intermetallic Co2Ni8Pt (C2/m); r2SCAN; states at Fermi level with spin-orbit coupling: 0.99 per eV per atom; cohesive energy with spin-orbit coupling: 4.66 eV/atom